First-principles data

PBEsol+DMFT run on NaFeO2 (Pc), F substituting for O (site 2 of 2), 1 in 16 finished: largest lasting moment of a d shell in the paramagnet = 4.700 μB, largest instantaneous moment of a d shell = 4.728 μB
r2SCAN meta-GGA run on spinel zinc gallium oxide, Re substituting for Ga, 25% Re-doped (remark: doubtful: the moment doesn't fit the electron count, so bands are partly filled on this k-mesh) finished: net spin moment of the cell = 2.139 μB, largest spin moment on one atom = 1.308 μB
HSE06 hybrid DFT run on Al2PSb (R3m), (11-20)-oriented surface, 10.3 Å slab finished: ionization potential = 5.4 eV
HSE06 hybrid DFT run on Hf4Co2Ni2SiGe7 (Cm) finished: volume = 15 Å³ per atom
DFT (PBEsol) run on Ti2Zn3Al3 (Pmmm) (remark: doubtful: the average over energy may be far from the value at the Fermi level itself, and can even change the other way) finished: density of states within about 0.4 eV of the Fermi level = 0.355 states/eV per atom
DFT (PBEsol) run on MnPtGe (P-6m2) finished: longitudinal speed of sound in a polycrystal = 4.086 km/s, transverse speed of sound in a polycrystal = 1.736 km/s, elastic Debye temperature = 238.8 K
GW (G₀W₀@PBEsol) run on Zr4S7Se (Cm), nanosheet, 1 monolayer finished: calculated smallest direct gap = 2.250 eV
DFT-LDA run on TaWMo2 (Immm), (010)-oriented surface, 4.5 Å slab (remark: doubtful: it includes the strain energy of another functional's geometry) finished: surface energy = 3.2 J/m²
r2SCAN meta-GGA run on FePt9Ga2 (P4/mmm) (remark: not the ground state) finished: lattice constant a = 3.902 Å, lattice constant c = 11.71 Å
mBEEF run on Pb2CdSe3 (P-3m1), (10-10)-oriented surface, 3.6 Å slab finished: electron affinity = 3.9 eV
DFT (PBEsol) run on wolframite-type indium orthovanadate (P2/c), Al substituting for In, 1 out of 4 finished: substitution energy = -2.9 eV
BEEF-vdW run on CaNi4O8 (R-3m), Sb substituting for Ni (site 2 of 2), 1 out of 8 finished: substitution energy = -1.9 eV
OFR2 run on Rh4CuAl3 (R-3m), neutral Cu vacancy, 32-atom cell, from the pure elements (remark: doubtful: it includes the strain energy of another functional's geometry) finished: defect formation energy = 1.4 eV
MACE-MPA-0+D3(BJ) (machine-learned potential) run on HfSnPtS2Se4 (Cm) finished: shear modulus (Hill average) = 20.68 GPa, Young's modulus (Hill average) = 52.82 GPa, highest zone-centre vibration of the computed cell = 306.9 cm⁻¹, energy of mixing from Sn2PtS2Se4 and Hf2PtS2Se4 in the Cm structure = 3.067 meV/atom, Poisson's ratio (Hill average) = 0.277
HISS+SOC run on RuSeTe (P2_1/c) finished: calculated band gap = 1.6 eV
HSE06 hybrid DFT run on SnSiGe2Se8 (C2) finished: bulk modulus = 17 GPa
WC run on SrRh2O6 (P-31m), neutral vacant O site, periodic cell with 27 atoms finished: density of states within about 0.4 eV of the Fermi level = 0.733 states/eV per atom, spin polarisation near the Fermi level = -3.77 %, net spin moment of the cell = 3.529 μB, largest spin moment on one atom = 0.544 μB
HSE06 hybrid DFT run on wurtzite-derived zinc silicon nitride, Ta substituting for Zn, 1 out of 8 (remark: doubtful) finished: calculated widest gap near the Fermi level = 3.139 eV, net spin moment of the cell = 1 μB, largest spin moment on one atom = 0.555 μB
HSE06 hybrid DFT run on HfTa5Ag2 (P-4m2) (remark: doubtful: it includes the strain energy of another functional's geometry) finished: energy of formation = 0.3 eV per atom
DFT (PBEsol) run on BaTlSb (P6_3mc), (10-10)-oriented surface, 8.4 Å slab finished: surface energy = 0.7 J/m²
DFT-LDA run on Y5Au4Al (P4/mmm), (110) surface, 7.5 Å film (remark: doubtful) finished: density of states within about 0.2 eV of the Fermi level = 0.742 states/eV per atom
HISS run on VTe4, nanosheet (remark: doubtful: the moment doesn't fit the electron count, so bands are partly filled on this k-mesh) finished: calculated gap between filled and empty levels = 0.000 eV, largest spin moment on one atom = 2.274 μB
r²SCAN+D3(BJ) run on SnSTe (Pmc2_1) finished: density = 5.545 g/cm³, mean distance to the nearest neighbour = 2.707 Å, lattice constant a = 3.895 Å, lattice constant b = 6.676 Å, mean distance from Te to its 3 nearest neighbours = 2.899 Å
DFT (PBEsol) run on CsRbO (R3m), (11-20)-oriented surface, 6.2 Å slab finished: ionization potential = 2.4 eV
HSE06 hybrid DFT run on BaCaMgZn (F-43m), neutral Zn vacancy, 32-atom cell finished: density of states within about 0.4 eV of the Fermi level = 0.748 states/eV per atom
PET-OMAD-S (machine-learned potential) run on Mg5HfAg4 (P4/mmm) finished: bulk modulus = 69 GPa
DFT-LDA run on Sr5Ga2Al3Sn (P-6m2), Pb substituting for Ga, 1 out of 6 finished: density of states within about 0.4 eV of the Fermi level = 0.374 states/eV per atom
AM05 run on Cu2HgSnS2Te2 (Fmm2), Ag substituting for Hg, 1 out of 4 (remark: doubtful: it includes the strain energy of another functional's geometry) finished: substitution energy = 0.3 eV
r²SCAN+D3(BJ) run on Rb6Zn3PTe5 (P-1), far pair finished: net spin moment of the cell = 2 μB, largest spin moment on one atom = 0.461 μB
MACE-MPA-0 (machine-learned potential) run on Y2FeGa6 (Fm-3m) finished: energy of formation = -0.5 eV per atom
r²SCAN0 run on BaSr3Cu2Si4O14 (Cm) finished: largest spin moment on one atom = 0.823 μB, energy of mixing from Ba2CuSi2O7 and Sr2CuSi2O7 in the P-421m structure = -0.105 meV/atom
PET-OMat-S (machine-learned potential) run on Nb8Ge (Fmmm), (100) surface, 9.2 Å film finished: surface energy = 1.9 J/m²